crystal  theory  remark  result
β′-NbRu(101)/orthorhombic BaZnOS(110) interface  r2SCAN+rVV10  this method failed a lab check: work of separation  work of separation 2.52 J/m²
tetragonal Cu2ZnGeSe4(101)/hexagonal MoS2(0001) interface  r2SCAN+rVV10  -  work of separation 0.24 J/m²; shortest distance across 3.31 Å; interface dipole -0.09 eV
trigonal Sc2C(0001)/hexagonal Ti(0001) interface  r2SCAN+rVV10  -  work of separation 3.26 J/m²; shortest distance across 2.93 Å; contact potential -0.46 eV
orthorhombic Nb2C(100)/β-WP2(010) interface  r2SCAN+rVV10  -  work of separation 4.55 J/m²; shortest distance across 2.44 Å; contact potential -1.68 eV